Task: estimate the r²SCAN result for Pt2CuIn (I4/mmm).
Answer: density ρ 15.31 g/cm³, mean nearest-neighbour (NN) spacing 2.759 Å, a-axis lattice constant 4.065 Å, c-axis length 7.462 Å and mean distance d_avg of the 12 nearest atoms from the In site 2.797 Å

Task: estimate the r²SCAN result for ordered SnS0.4Se0.6 (Immm).
Answer: density ρ 5.680 g/cm³, mean nearest-neighbour (NN) spacing 2.934 Å, a-axis lattice constant 4.195 Å, cell length b 5.945 Å, c-axis length 20.97 Å and average bond length from Sn to its 6 closest atoms 2.969 Å